According to r²SCAN+rVV10 with HSE06 band edges, Cmcm ScGe2(010) on P63mc GaN(11-20) (remark: this method failed a lab check: a barrier's change between two metals on one substrate) has an electron injection barrier of 0.521 eV and a hole injection barrier of 2.68 eV. According to r²SCAN+rVV10 with HSE06 band edges, cubic NaF (100) with a fcc Ni (100) overlayer (remark: this method failed a lab check: a barrier's change between two metals on one substrate) has an electron injection barrier of 3.81 eV and a hole injection barrier of 5.03 eV. According to r²SCAN+rVV10 with HSE06 band edges, hexagonal GaN (11-20) with a fcc Al (110) overlayer, lattice match 2 (remark: this method failed a lab check: a barrier's change between two metals on one substrate) has an electron injection barrier of 0.980 eV and a hole injection barrier of 2.22 eV. Experiment gives Al on GaN a Schottky barrier for electrons of 0.8 eV (chemically cleaned, air-exposed surface, SXPS) and a Schottky barrier for holes of 2.5 eV (p-type, chemically cleaned, air-exposed, SXPS). At the r²SCAN+rVV10 with HSE06 band edges level, β-YSF (0001) with a body-centered tetragonal In (110) overlayer (remark: this method failed a lab check: a barrier's change between two metals on one substrate) shows an electron injection barrier of 0.622 eV and a hole injection barrier of 2.91 eV. According to r²SCAN+rVV10 with HSE06 band edges, monoclinic YNbO4 (010) with a fcc Au (111) overlayer (remark: this method failed a lab check: a barrier's change between two metals on one substrate) has an electron injection barrier of 1.47 eV and a hole injection barrier of 3.71 eV. At the r²SCAN+rVV10 with HSE06 band edges level, cubic ScPdSb (110) with an orthorhombic W2C (101) overlayer (remark: this method failed a lab check: a barrier's change between two metals on one substrate) shows an electron injection barrier of 0.471 eV and a hole injection barrier of -0.0714 eV. At the r²SCAN+rVV10 with HSE06 band edges level, P63/mmc NbSe2(0001) on R3m ZrCl2(0001) (remark: this method failed a lab check: a barrier's change between two metals on one substrate) shows an electron injection barrier of 1.19 eV and a hole injection barrier of 0.180 eV. According to r²SCAN+rVV10 with HSE06 band edges, cubic AgCl (100) with a body-centered tetragonal In (101) overlayer (remark: this method failed a lab check: a barrier's change between two metals on one substrate) has an electron injection barrier of 0.960 eV and a hole injection barrier of 1.40 eV. According to r²SCAN+rVV10 with HSE06 band edges, Ni(001) on MgAl2O4(001) (spinel structure) has an electron injection barrier of 3.31 eV. At the r²SCAN with HSE06 band edges level, Ba on Si(111) shows an electron injection barrier of 0.375 eV and a hole injection barrier of 0.744 eV. At the r²SCAN with HSE06 band edges level, the Al/InP (110) interface (remark: this method failed a lab check: a barrier's change between two contacts on one III–V crystal; this method failed a lab check: a barrier's change between two nitrides or other such compounds on Si or Ge) shows an electron injection barrier of 0.257 eV and a hole injection barrier of 1.08 eV. As measured, Al on InP has a Schottky barrier for electrons of 0.48 eV (n-type; same value quoted for several metals, Schottky diodes) and a Schottky barrier for holes of 1.12 eV ((100) face, 300 K, p-type, chemically etched surface, C-V). According to r²SCAN+rVV10 with HSE06 band edges, orthorhombic AlGaN2 (010) [wurtzite (10-10)] with an α-MoB (001) overlayer (remark: this method failed a lab check: a barrier's change between two metals on one substrate) has an electron injection barrier of 2.06 eV and a hole injection barrier of 2.33 eV. At the r²SCAN with HSE06 band edges level, the Sb/Si (111) interface shows an electron injection barrier of 0.353 eV and a hole injection barrier of 0.766 eV. Experimentally, Sb on Si has a Schottky barrier for electrons of 0.3 eV (100 to 200 K, n-type, polycrystalline contact, (111) and (100) faces, C-V) and a Schottky barrier for holes of 0.6 eV ((111) face, p-type Si, core-level photoemission). According to r²SCAN+rVV10 with HSE06 band edges, cubic BAs (100) with a cubic TiW (100) [bcc (100)] overlayer, lattice match 2 (remark: this method failed a lab check: a barrier's change between two metals on one substrate) has an electron injection barrier of 1.23 eV and a hole injection barrier of 0.520 eV. At the r²SCAN+rVV10 with HSE06 band edges level, orthorhombic PbBr2 (001) with a fcc Pt (110) overlayer, lattice match 2 (remark: this method failed a lab check: a barrier's change between two metals on one substrate) shows an electron injection barrier of 1.51 eV and a hole injection barrier of 2.00 eV. At the r²SCAN with HSE06 band edges level, Ca5Si3 on SiGe(001) shows an electron injection barrier of 0.411 eV and a hole injection barrier of 0.623 eV. At the r²SCAN with hybrid band edges level, an a-La0.6Si0.4O1.46N0.16 gate dielectric on 4H-SiC (remark: a learned potential made the glass; this method failed a lab check: barrier for electrons) shows a CBO (barrier for electrons) of 1.30 eV. According to r²SCAN+rVV10 with HSE06 band edges, monolayer GaTe on Hf(10-10) (remark: the sheet didn't stay whole; this method failed a lab check: a barrier's change between two contacts, against spectra) has an electron injection barrier of 1.14 eV and a hole injection barrier of 0.984 eV. At the r²SCAN+rVV10 with HSE06 band edges level, the TiS2/1L-WS2 junction (remark: this method failed a lab check: a barrier's change between two contacts, against spectra) shows an electron injection barrier of 1.90 eV and a hole injection barrier of 0.166 eV. At the r²SCAN+rVV10 with HSE06 band edges level, tetragonal AlInP2 (100) [zincblende (110)] with a fcc Au (110) overlayer (remark: this method failed a lab check: a barrier's change between two metals on one substrate) shows an electron injection barrier of 1.08 eV and a hole injection barrier of 1.11 eV. At the r²SCAN+rVV10 with HSE06 band edges level, cubic BAs (111)A with a cubic LaPb3 (111) overlayer, lattice match 2 (remark: this method failed a lab check: a barrier's change between two metals on one substrate) shows an electron injection barrier of 1.42 eV and a hole injection barrier of 0.336 eV. At the r²SCAN with HSE06 band edges level, the Ca/BAs (110) interface (remark: this method failed a lab check: a barrier's change between two contacts on one III–V crystal; this method failed a lab check: a barrier's change between two nitrides or other such compounds on Si or Ge) shows an electron injection barrier of 1.28 eV and a hole injection barrier of 0.484 eV. According to r²SCAN+rVV10 with HSE06 band edges, monolayer PtSe2 on WSi2(110) (remark: this method failed a lab check: a barrier's change between two contacts, against spectra) has an electron injection barrier of 0.883 eV and a hole injection barrier of 0.858 eV. At the r²SCAN+rVV10 with HSE06 band edges level, rock-salt MgO (100) with an α-Pt2Si (100) overlayer (remark: this method failed a lab check: a barrier's change between two metals on one substrate) shows an electron injection barrier of 4.03 eV and a hole injection barrier of 2.67 eV.